First-principles data

Compound	Symmetry	System	Theory	E_vac − E_F [eV]
(100)-oriented Nb2WMo4 surface	Fmm2	d_slab = 7.9 Å	r²SCAN	3.89